Simulation summary

When Nb3C2 (Pnma) is calculated with MACE-MPA-0 (machine-learned potential) (remark: without LO-TO splitting), the ω$_{max}$(Γ) is 518 1/cm.